Calculated properties

Within RPBE ΔSCF on r²SCAN+rVV10 geometries, a Br atom (bonded to Zr, and to 2 Cu of the surface; one of 2 alike) of intact adsorbed ZrBr4 on bare Cu(111) slab (coverage 1.14 per nm²) (remark: its lab check passed, but had no case like this) is found to have a Br 3d5/2 binding energy (referenced to the Fermi level, calibrated to one measured line) of 69.06 eV.
A Br atom (bonded to Si of the surface) of reacted HfBr4 (split into Br3ClHf (with Cl from the slab, with no bond to the surface) and Br (on Si)) on dimerized Si(100) (2×1) with a monolayer of Cl, one on each dimer atom (coverage 0.85 per nm²) was studied in r²SCAN ΔSCF on r²SCAN+rVV10 geometries (remark: its lab check passed, but had no case like this; other products may be lower), where its Br 3d5/2 binding energy (referenced to the vacuum level of the adsorbate-free surface, calibrated to one measured line) equals 74.66 eV.
A Br atom (bonded to Hf of the surface; accepting an H bond from O) of reacted HfBr4 (split into Br3Hf (on Hf and O) and Br (on Hf)) on hydroxylated monoclinic HfO2(-111), with 2.3 terminal OH and 2.3 bridging OH per nm² (coverage 0.76 per nm²) was studied in PBEsol ΔSCF on r²SCAN+rVV10 geometries (remark: its lab check passed, but had no case like this; other products may be lower), where its Br 3d5/2 binding energy (referenced to the vacuum level of the adsorbate-free surface, calibrated to one measured line) equals 73.14 eV.
A Br atom (bonded to Ru of the surface) of reacted Br2 (split into 2 × Br (on Ru)) on (0001) surface of ruthenium with every fcc hollow occupied by one hydrogen atom (coverage 0.99 per nm²) was studied in RPBE ΔSCF on r²SCAN+rVV10 geometries (remark: other products may be lower), where its Br 3d5/2 binding energy (referenced to the Fermi level, calibrated to one measured line) equals 67.19 eV.
Within HSE06 ΔSCF on r²SCAN+rVV10 geometries, a Br atom (bonded to Al; accepting an H bond from O; one of 3 alike) of intact adsorbed AlBr3 on hydroxylated (0001) surface of α-Al₂O₃ with a bridging OH density of 15.3 nm⁻² (coverage 0.73 per nm²) (remark: its lab check passed, but had no case like this) is found to have a Br 3d5/2 binding energy (referenced to the vacuum level of the adsorbate-free surface, calibrated to one measured line) of 72.19 eV.
Within PBEsol ΔSCF on r²SCAN+rVV10 geometries, a Br atom (bonded to 3 Mo of the surface) of reacted HBr (split into Br (on Mo) and H (on Mo)) on bare Mo(110) slab (coverage 0.89 per nm²) (remark: other products may be lower) is found to have a Br 3d5/2 binding energy (referenced to the Fermi level, calibrated to one measured line) of 69.75 eV.
Within r²SCAN ΔSCF on r²SCAN+rVV10 geometries, a Br atom (no bond to the surface; accepting 4 H bonds from N) of reacted HBr (split into Br (with no bond to the surface) and H (on N)) on β-Si3N4(0001) with 6.0 NH2 and 6.0 NH per nm² (coverage 0.67 per nm²) (remark: its lab check passed, but had no case like this; other products may be lower) is found to have a Br 3d5/2 binding energy (referenced to the vacuum level of the adsorbate-free surface, calibrated to one measured line) of 71.19 eV.